Computed values

Calculations on the (1 1 0) surface plane of V₈Ru [I4/mmm, no. 139] (12.6 Å thick film) with WC yield a theoretical band gap of 0.00 eV.
With PBEsol, we obtain for Ti₃MoGa₂ [Cmmm, no. 65] a density of states within about 0.2 eV of the Fermi level of 0.428 states/eV per atom.
Calculations on the (1 0 0) surface plane of CaPtZnAl₂ [I4mm, no. 107] (10.3 Å thick film) with LDA yield a density of states within about 0.2 eV of the Fermi level of 0.572 states/eV per atom.
With PET-OMAD-S (machine-learned potential), we obtain for CdHg4Se3S2 [P1] a bulk modulus of 53 GPa.
With DD-RSH-CAM, we obtain for Ba₂VPO₇ [Cm, no. 8] a theoretical widest gap near the Fermi level of 7.575 eV and a theoretical gap between filled and empty levels of 7.575 eV.
With HSE06, we obtain for the (1 0 0) surface plane of Li₂AcBS₄ [I4̄2m, no. 121] (12.6 Å thick film) a theoretical smallest direct gap of 2.934 eV.
Calculations on ZrTiPd [P4/nmm] with EAM (force field) (remark: doubtful: it relaxed to a cell whose proportions differ from the given one's by over 8%) yield a bulk modulus of 132 GPa.
Calculations on a (101̄0) slab of CrIr₅ (thickness ≈ 12 Å, indexed as {11-20} in the underlying hexagonal cell, Co substituted for the outermost Ir) with PBEsol (remark: doubtful) yield a mean distance to the nearest neighbour of 2.522 Å, a height between the outermost atoms of 10.32 Å and a distance from a replaced site to the nearest atom of the rest of the film of 2.447 Å.